First-principles data

A platinum-for-iridium substitution (Pt_Ir) (11-fold site) in Mg2Ta2Ir3 (#166) (1 in 12) was studied in DFT (PBEsol), where its density of electronic states g(E) within roughly 0.4 eV on either side of the Fermi level equals 0.396 states/eV per atom. A zirconium-for-platinum substitution (Zr_Pt) in orthorhombic platinum silicide (6.25% Zr) was studied in DFT (r2SCAN), where its lattice parameter a equals 5.627 Å, its b-axis length equals 3.596 Å, its cell length c equals 6.047 Å, its mean distance between the dopant and its 10 nearest neighbours equals 2.767 Å and its relative change in mean atomic volume equals 1.426 %. The neutral manganese vacancy (V_Mn) in a sheet of Mn2GeI6 (36-atom cell) was studied in hybrid DFT (HSE06) (remark: not the ground state), where its calculated widest band gap in the vicinity of the Fermi level equals 3.182 eV, its calculated gap between the highest occupied and lowest unoccupied levels equals 0.088 eV, its net spin magnetisation per cell equals 33 μ_B and its max. atomic spin moment ms equals 4.690 μ_B. The (11-20) surface of RbScS2 (#166) (9.5 Å film) was studied in HISS, where its calculated band gap Eg equals 3.23 eV. Within DFT (r2SCAN), the (100) surface of Ba3Pb5 (Cmcm) (11.1 Å film) is found to have a specific surface energy of 0.50 J m-2. Within DFT (r2SCAN), AuSn2Bi (#160) is found to have a lattice parameter a of 4.290 Å, a cell length c of 20.62 Å, a theoretical density of 9.752 g/cc, a mean distance to the closest neighbouring atom of 2.920 Å and a minimum atomic pair distance r_min of 2.825 Å. A lithium-for-magnesium substitution (Li_Mg) in Mg2Rh (#140) (1 in 16) was studied in DFT (PBEsol), where its density of electronic states g(E) within roughly 0.4 eV on either side of the Fermi level equals 0.491 states/eV per atom. Within PET-OMat-S (machine-learned potential), Cd2Ge2PBiAs2 (#5) is found to have a bulk modulus B0 of 47 GPa.